Calculated properties

| Formula | Space group | System | Method | Surface energy [J/m²] |
|---|---|---|---|---|
| β′-MoO3 | P21/c | (010) surface | r2SCAN | 0.3 |
| tetragonal Cd3ZnS4 | I-42m, tetragonal | (102) slab | r2SCAN | 0.5 |